{"compound": "trigonal Al6TeSe2S3", "space_group": "P3m1, no. 156", "system": "lattice parameters set to Ga6TeSe2S3 values", "method": "r2SCAN+D3(BJ)", "threshold energy for strong absorption (10 per micrometer) [eV]": 2.959, "reflectance R at λ = 589 nm [%]": 22.88, "589 nm refractive index": 2.834, "optical constant k at λ = 589 nm": 0.003, "193 nm refractive index": 2.196, "optical constant k at λ = 193 nm": 2.454}